Calculated properties

## WReS4 (Cm), nanosheet, 2-layer
DFT-LDA results
DOS near E_F (about ±0.2 eV): 0.461 states/eV per atom